Simulation summary

With DSH, we obtain for monoclinic RbKAuAs (space group P2_1/m, #11) (-2.25% (010) biaxial strain) a calculated smallest direct gap of 2.028 eV. With PBEsol, we obtain for tetragonal CaHfCu2 (space group P4/mmm, #123) a bulk modulus of 75 GPa. With optB88-vdW, we obtain for cubic Pd7Te (space group Fm-3m, #225) a density of states within about 0.2 eV of the Fermi level of 1.451 states/eV per atom. With LDA, we obtain for tetragonal AgCuTlInTe4 (space group I-4, #82) an elastic constant C44 of 23.62 GPa, a Poisson's ratio (Hill average) of 0.349, a longitudinal speed of sound in a polycrystal of 3.280 km/s, a transverse speed of sound in a polycrystal of 1.579 km/s and an elastic Debye temperature of 167.6 K. With HISS, we obtain for Ga4AlSb5 (space group I-4) an elastic constant C13 of 41.07 GPa, an elastic constant C33 of 96.14 GPa, an elastic constant C44 of 48.25 GPa, a Poisson's ratio (Hill average) of 0.234, a Vickers hardness (empirical estimate) of 5.815 GPa and a longitudinal speed of sound in a polycrystal of 4.557 km/s. Calculations on tetragonal Cd5S2Se2Te (space group I-4m2, #119) with PBEsol yield a formation energy of -0.55 eV/atom. Calculations on triclinic MgZn2Cd2Te5 (space group P1, #1) with PBEsol yield a shear modulus (Hill average) of 16.63 GPa, a Young's modulus (Hill average) of 44.22 GPa, a highest zone-centre vibration of the computed cell of 247.2 cm⁻¹, an energy of mixing from MgZn4Te5 and MgCd4Te5 in the I-4 structure of 2.183 meV/atom, a Poisson's ratio (Hill average) of 0.330 and a longitudinal speed of sound in a polycrystal of 3.485 km/s. With BEEF-vdW, we obtain for tetragonal InMnSn (space group P4/nmm, #129) a net magnetic moment of 1.14 μB/atom.